Compound	Symmetry	Theory	Result
tetragonal CaRh$_2$GaSn	P4/nmm, no. 129	r²SCAN	R(450 nm) 54 %; R(550 nm) 58 %; R(633 nm) 54 %; R(650 nm) 54 %
tetragonal MgZr$_2$Pt	P4mm, no. 99	r²SCAN	unscreened intraband plasma energy 4.27 eV; minimum principal-axis bare plasma energy ħω_p,min 3.36 eV; lowest bulk plasmon energy 14.32 eV; plasmonic figure of merit −ε′/ε″ at 633 nm 0.19; α$_s$ (opaque sample) 39 %; fraction of daylight transmitted by a 10-nm-thick film 20 %
orthorhombic RbTlTiO$_3$	Cmcm, no. 63	HSE	calculated energy gap 4.15 eV
Nb2V3Si	R-3m	r²SCAN	real permittivity ε′ at 633 nm 1.5; ε$_2$ at 633 nm 35